{"formula": "CdZn5O6", "sg": "R3", "case": "neutral vacant Zn site (VZn) (site 1 of 3), 24 atoms per supercell, pure elements as reference", "xc": "PBEsol", "E_f [eV]": 5.49}
{"formula": "CuPt-ordered In2PAs", "sg": "R3m", "case": "neutral P interstitial, 28-atom cell, from the pure elements", "xc": "PBE+D3", "remark": "doubtful: it includes the strain energy of another functional's geometry", "E_f [eV]": 2.98}
{"formula": "wurtzite magnesium telluride", "case": "neutral vacant Te site (VTe), supercell of 36 atoms, under magnesium-rich conditions", "xc": "PBE", "E_f [eV]": 1.85}
{"formula": "Ga2PSb", "sg": "P-4m2", "case": "neutral Ga-on-Sb antisite (GaSb), (001) biaxial strain ε = +1%, 32-atom cell, relative to the pure elements", "xc": "PBEsol", "E_f [eV]": 1.15}
{"formula": "Hg3Zn3Se3Te2S", "sg": "P31m", "case": "neutral Se vacancy, 36-atom cell, from the pure elements", "xc": "PBE", "E_f [eV]": 1.18}
{"formula": "Hf4TiC2N3", "sg": "Cm", "case": "neutral N vacancy (site 1 of 3), 30-atom cell, from the pure elements", "xc": "r²SCAN", "remark": "doubtful", "E_f [eV]": 3.58}
{"formula": "rhombohedral elemental antimony", "case": "neutral single vacancy (VSb), 32 atoms per supercell, pure elements as reference", "measured": "Sb (rhombohedral, R-3m): vacancy formation energy 1.4 eV", "xc": "PBEsol", "E_f [eV]": 1.35}
{"formula": "chalcopyrite CGSe", "case": "neutral native Se interstitial (Se_i), 32 atoms per supercell, pure elements as reference", "xc": "PBE", "remark": "doubtful: it includes the strain energy of another functional's geometry", "E_f [eV]": 2.59}
{"formula": "PtHg4", "sg": "Im-3m", "case": "neutral H in an interstitial position (H_i), supercell of 25 atoms, under mercury-rich conditions", "xc": "PET-OMat-S (machine-learned potential)", "E_f [eV]": 0.68}
{"formula": "In6Al", "sg": "C2/m", "case": "neutral H in an interstitial position (H_i), supercell of 35 atoms, under aluminum-rich conditions", "xc": "LDA", "remark": "doubtful: it includes the strain energy of another functional's geometry", "E_f [eV]": 0.53}
{"formula": "Ge9Si", "sg": "Cm", "case": "neutral Si-on-Ge antisite (SiGe) (site 2 of 9), supercell of 30 atoms, under silicon-rich conditions", "xc": "RPBE", "remark": "doubtful: it includes the strain energy of another functional's geometry", "E_f [eV]": -0.02}
{"formula": "pyrite-type platinum diantimonide", "sg": "Pa-3", "case": "neutral vacant Sb site (VSb), supercell of 24 atoms, under antimony-rich conditions", "xc": "PET-MAD-S 1.6 (machine-learned potential)", "E_f [eV]": 2.55}
{"formula": "Al4GeO8", "sg": "C2/m", "case": "neutral Al interstitial, 26-atom cell, from the pure elements", "xc": "LDA", "remark": "doubtful: it includes the strain energy of another functional's geometry", "E_f [eV]": 1.01}
{"formula": "fcc elemental ruthenium", "case": "neutral single vacancy (VRu), 27 atoms per supercell, pure elements as reference", "xc": "PBE", "E_f [eV]": 2.50}
{"formula": "NaAgSe", "sg": "P4/nmm", "case": "neutral Ag-on-Na antisite (AgNa), 24 atoms per supercell, pure elements as reference", "xc": "PET-MAD-S 1.6 (machine-learned potential)", "E_f [eV]": 2.02}
{"formula": "HfPtSe4", "sg": "P-3m1", "case": "neutral Hf vacancy, 24-atom cell, from the pure elements", "xc": "SevenNet-l3i5 (machine-learned potential)", "remark": "doubtful: it includes the strain energy of another functional's geometry", "E_f [eV]": 6.29}